Crystal & Symmetry & Case & Functional & Remark & Result \\
\hline
TiZrSe2Te2 & - & Br atom occupying a Te lattice site (Br_Te) (site 4 of 4) in a sheet, 1 in 12 & PET-OMAD-S (machine-learned potential) & - & substitutional energy -1.2 eV \\
MgHf4N5 & I4/m & neutral H interstitial, 30-atom cell, from the pure elements & HSE06 hybrid DFT & doubtful: it includes the strain energy of another functional's geometry & energy of formation 1.6 eV \\
Al10AsP7Sb2 & Pm & - & PET-OMat-S (machine-learned potential) & - & ΔH_f -0.3 eV atom⁻¹ \\
Sn2La2ZnMg & Immm, No. 71 & - & r2SCAN meta-GGA & - & bulk modulus B 55 GPa \\
FeCo3Pd3 & Imm2 & - & DFT (PBEsol) & - & calculated E_gap 0.0 eV \\
GaB2P2Sb & P3m1 & (11-20) surface, 9.0 Å film & r²SCAN+D4 & - & VBM depth below vacuum 5.0 eV \\
AlIn2As3 & P63mc, No. 186 & neutral In interstitial (In_i), 36-atom cell & r2SCAN meta-GGA & - & largest atomic shift in the host crystal 0.276 Å \\
Pd3Ca2 & - & (110)-oriented film, about 9 Å thick & HSE06 hybrid DFT & - & calculated E_gap 0.0 eV \\
Sc5NCl8 & C2/m, No. 12 & neutral Sc monovacancy (V_Sc) (12-fold site), 28-atom cell & r2SCAN meta-GGA & doubtful: the moment doesn't fit the electron count, so bands are partly filled on this k-mesh & cell spin magnetic moment 1.703 μ_B; largest single-site spin moment (m_max) 0.348 μ_B \\
Rh5RuY6 (010) surface & Cmmm, No. 65 & 14.3 Å film & r²SCAN+SOC & - & calculated E_gap 0.0 eV \\
In4Pd5Hf (110) surface & P4/mmm, No. 123 & 9.4 Å film & DFT (PBEsol) & doubtful & density of states N(E) averaged over approximately E_F ± 0.2 eV 0.425 states/eV per atom \\
ditin trioxide & R-3, No. 148 & 2D form, 1 layer & HSE06 hybrid DFT & - & calculated E_gap 4.0 eV \\
Bi4NiCo3Zr4 & P-43m, No. 215 & - & r2SCAN meta-GGA & - & volume per atom 20 Å3/atom \\
TiRbSe2 & - & (001)-oriented film, about 8 Å thick (on the ordered crystal's own axes) & HISS & - & conduction band minimum below the vacuum level 3.4 eV \\
CoWZrSi2 & I-4m2, No. 119 & Nb atom occupying a W lattice site (Nb_W), 1 in 5 & HSE06 hybrid DFT & doubtful: it includes the strain energy of another functional's geometry & substitutional energy -0.8 eV \\
Heusler InPd2Dy (110) surface & - & 4.7 Å film & DFT (PBEsol) & - & average nearest-neighbour interatomic distance 2.753 Å; geometric slab thickness excluding atomic radii 2.822 Å; shortest interatomic distance d_min 2.746 Å \\
Pd4Ge4SeS3 & P1 & - & SCAN0 & doubtful: it includes the strain energy of another functional's geometry & mixing enthalpy with respect to Pca21 PdGeS and Pca21 PdGeSe 7.434 meV/atom \\
AlInSr6 (100) surface & I4/mmm, No. 139 & 8.6 Å film & PET-OMat-S (machine-learned potential) & - & E_surf 0.3 J/m² \\
PdK2CsF5 & P4/mbm, No. 127 & neutral Cs on the K site (Cs_K), 36-atom cell & r²SCANh & - & calculated max. energy gap near E_F 4.000 eV; calculated E_LUMO − E_HOMO 4.000 eV \\
Ruddlesden–Popper Ti2Sr3O7 & I4/mmm, No. 139 & Se atom occupying an O lattice site (Se_O) (site 1 of 3), 1 in 28 & DFT (PBEsol) & - & substitutional energy 5.3 eV \\
GdFeO3-type VYO3 (001) surface & - & 10.4 Å film & DFT (PBEsol) & - & E_vac − E_F 3.1 eV \\
Sn4SO2Se3Te2 & Pm, No. 6 & - & DFT (PBEsol) & - & density of states N(E) averaged over approximately E_F ± 0.4 eV 0.203 states/eV per atom \\
Mg5Se4Te & I-4m2 & (100) surface, 4.3 Å film & r2SCAN meta-GGA & - & VBM depth below vacuum 5.9 eV \\
CrFe2Pd8 & C2/m & (100) surface, 13.2 Å film & HSE06 hybrid DFT & not the ground state & calculated E_gap 0.0 eV \\
plumbic oxide & - & (110)-oriented film, about 9 Å thick & DFT (PBEsol) & - & lattice constant a 5.041 Å; cell length b 7.978 Å; average nearest-neighbour interatomic distance 2.111 Å; distance between the outermost atomic planes 8.783 Å \\
VHf2TaC4 & R-3m & Zr substituting for Hf, 1 in 8 & PET-MAD-S 1.6 (machine-learned potential) & - & substitutional energy 0.2 eV \\
Ge3Bi10Se2Te21 & P3, No. 143 & far pair & GAM & doubtful: it includes the strain energy of another functional's geometry & defect pairing energy (negative when pairing is favourable) -0.283 eV \\
In3PSb2 & P-3m1 & - & HSE06 hybrid DFT & doubtful: it includes the strain energy of another functional's geometry & ΔH_f 0.0 eV atom⁻¹ \\
AgH3NBr & P21/m, No. 11 & Pb atom occupying an Ag lattice site (Pb_Ag), 1 in 8 & optB88-vdW & - & cell spin magnetic moment 0.999 μ_B; largest single-site spin moment (m_max) 0.381 μ_B \\
Ga5Sc4Ba & P4/mmm, No. 123 & - & DFT (PBEsol) & - & volume per atom 20 Å3/atom \\
CdCu2GeSe2Te2 & Fmm2, No. 42 & Br atom occupying a Te lattice site (Br_Te), 1 in 8 & r²SCAN+SOC & doubtful: it includes the strain energy of another functional's geometry & substitutional energy -0.1 eV \\
Zr3N2S & P63/mmc, No. 194 & Br atom occupying a S lattice site (Br_S), 1 in 6 & PET-OMAD-S (machine-learned potential) & - & substitutional energy 2.0 eV \\